1. LaYO₃ (lanthanum yttrium oxide) (space group P3m1, #156), (112̄0)-oriented surface, 7.6 Å slab: HSE06@PBE theoretical min. direct gap 4.533 eV